DFT results

| Crystal | Symmetry | System | Theory | Remark | Result |
|---|---|---|---|---|---|
| TiVO4 | P21/c | uniaxially strained by -2.4% along [100] | DFT-LDA | - | density of states within about 0.4 eV of the Fermi energy 0.443 states/eV per atom; spin polarization near the Fermi level 77.02 %; largest single-site spin moment (m_max) 0.874 Bohr magnetons |
| TiZn2 | Fd-3m | starting from the Fd-3m phase | DFT-LDA | - | density of states within about 0.4 eV of the Fermi energy 0.843 states/eV per atom; spin polarization near the Fermi level -14.66 %; largest single-site spin moment (m_max) 0.909 Bohr magnetons |
| rhombohedral Bi | R-3m | - | r2SCAN meta-GGA | doubtful | density of states within about 0.4 eV of the Fermi energy 0.135 states/eV per atom |
| SbB2P3 | Cmcm | - | rev-vdW-DF2 | - | density of states within about 0.4 eV of the Fermi energy 0.315 states/eV per atom |
| Fe9PtNi2 | P4/mmm | under 15 GPa | WC | - | density of states within about 0.4 eV of the Fermi energy 1.203 states/eV per atom; spin polarization near the Fermi level -25.73 %; largest single-site spin moment (m_max) 2.460 Bohr magnetons |
| SrHfCo2Ga10 | Pmmm | - | DFT (PBE) | - | density of states within about 0.4 eV of the Fermi energy 0.366 states/eV per atom |
| Ta5MoC6 | C2/m | - | optB88-vdW | - | density of states within about 0.4 eV of the Fermi energy 0.359 states/eV per atom |
| Ti5Co11 | P4mm | - | DFT (PBEsol) | - | density of states within about 0.4 eV of the Fermi energy 1.157 states/eV per atom; spin polarization near the Fermi level -32.04 %; largest single-site spin moment (m_max) 1.106 Bohr magnetons |
| TaMo3S5Te3 | Pm | uniaxially strained by +2.4% along [100] | r2SCAN+D3(BJ) | - | density of states within about 0.4 eV of the Fermi energy 0.278 states/eV per atom |
| InAl2B3N6 | P-6m2 | - | r2SCAN meta-GGA | - | density of states within about 0.4 eV of the Fermi energy 0.053 states/eV per atom |
| Pd2Ni2GeSi | P-6 | [0001], [1-100] shear strain component = +5.4% | DFT (PBE) | - | density of states within about 0.4 eV of the Fermi energy 0.294 states/eV per atom; energy difference ΔE with respect to the unstrained lattice 10.69 meV atom⁻¹; σ_shear 4.770 GPa |
| Fe3GaC | Pm-3m | no spin | DFT (PBE) | doubtful | density of states within about 0.4 eV of the Fermi energy 1.275 states/eV per atom; ΔE relative to the FM-initialized calculation 99.48 meV per Fe atom |
| Ti3VSi8 | C222 | - | optB86b-vdW | - | density of states within about 0.4 eV of the Fermi energy 0.329 states/eV per atom |
| thiospinel Co3S4 | - | biaxially strained by +2.25% in the (001) plane | RPBE | - | density of states within about 0.4 eV of the Fermi energy 0.763 states/eV per atom; energy difference ΔE with respect to the unstrained lattice 8.267 meV atom⁻¹; average in-plane stress (tensile positive) 3.637 GPa |
| FeCl2 | C2/m | on the lattice of MnCl2 | optB86b-vdW | doubtful | density of states within about 0.4 eV of the Fermi energy 0.976 states/eV per atom |
| MnCo2NiAl4 | Cmmm | Cmmm ordered phase, 43% dissimilar pairs | WC | - | density of states within about 0.4 eV of the Fermi energy 0.533 states/eV per atom; spin polarization near the Fermi level -26.52 %; largest single-site spin moment (m_max) 1.345 Bohr magnetons |
| TaNb5As2P4 | Imm2 | uniaxially strained by +1% along [001], zero transverse strain | SCAN | - | density of states within about 0.4 eV of the Fermi energy 0.235 states/eV per atom |
| W3SnS6Se2 | Pm | biaxially strained by +3% in the (001) plane | PBE+D3(BJ) | - | density of states within about 0.4 eV of the Fermi energy 0.186 states/eV per atom; energy difference ΔE with respect to the unstrained lattice 22.10 meV atom⁻¹; average in-plane stress (tensile positive) 5.898 GPa |
| δ3-MoN | - | uniaxially strained by +1% along [0001] | PW91 | - | density of states within about 0.4 eV of the Fermi energy 0.419 states/eV per atom |
| W2Mo2Se3Te5 | Pm | +0.5% uniaxial strain along [010] | optB88-vdW | - | density of states within about 0.4 eV of the Fermi energy 0.336 states/eV per atom |
| MnCoPt6 | P4mm | - | DFT (PBE) | - | density of states within about 0.4 eV of the Fermi energy 1.092 states/eV per atom; largest single-site spin moment (m_max) 3.672 Bohr magnetons |
| MgCd3Cu2O6 | P3m1 | - | WC | - | density of states within about 0.4 eV of the Fermi energy 0.305 states/eV per atom |
| TaSiC2 | Pm | biaxially strained by +1% in the (001) plane | DFT-LDA | - | density of states within about 0.4 eV of the Fermi energy 0.284 states/eV per atom; energy difference ΔE with respect to the unstrained lattice 2.589 meV atom⁻¹; average in-plane stress (tensile positive) 3.975 GPa |
| VSn3S6Se2 | P2/m | biaxially strained by -1.6% in the (001) plane | PBE+D3(BJ) | - | density of states within about 0.4 eV of the Fermi energy 0.321 states/eV per atom; spin polarization near the Fermi level 51.58 %; largest single-site spin moment (m_max) 0.882 Bohr magnetons; energy difference ΔE with respect to the unstrained lattice 4.862 meV atom⁻¹; average in-plane stress (tensile positive) -2.249 GPa |
| PtNi2 | Cmcm | - | DFT (PBE) | - | density of states within about 0.4 eV of the Fermi energy 1.422 states/eV per atom; spin polarization near the Fermi level -46.59 %; largest single-site spin moment (m_max) 0.721 Bohr magnetons |
| Ta4Nb4As3P5 | Pm | +1.6% uniaxial strain along [100], other dimensions held | DFT (PBE) | - | density of states within about 0.4 eV of the Fermi energy 0.245 states/eV per atom; energy difference ΔE with respect to the unstrained lattice 3.944 meV atom⁻¹; uniaxial normal stress (compression negative) 4.933 GPa |
| HfTiSSe3 | P3m1 | - | rev-vdW-DF2 | - | density of states within about 0.4 eV of the Fermi energy 0.225 states/eV per atom |
| modified-fluorite RuO2 | - | - | DFT (PBEsol) | - | density of states within about 0.4 eV of the Fermi energy 0.489 states/eV per atom |
| hcp Si | P63/mmc | - | DFT-LDA | - | density of states within about 0.4 eV of the Fermi energy 0.400 states/eV per atom; energy relative to the Pm-3m phase 149.7 meV atom⁻¹ |
| InB5N3P3 | Amm2 | - | DFT-LDA | - | density of states within about 0.4 eV of the Fermi energy 0.293 states/eV per atom |
| WVSn2S8 | C2/m | - | DFT (PBEsol) | - | density of states within about 0.4 eV of the Fermi energy 0.473 states/eV per atom |
| SnZr2WS8 | P3m1 | - | GFN1-xTB (tight binding) | doubtful: it relaxed to a cell whose proportions differ from the given one's by over 8% | density of states within about 0.4 eV of the Fermi energy 0.402 states/eV per atom; isotropic shear modulus μ (Hill approximation) 16.72 GPa; Hill-averaged Young's modulus 45.01 GPa; single-crystal elastic constant C11 101.3 GPa; single-crystal elastic constant C12 26.67 GPa; single-crystal elastic constant C13 29.26 GPa |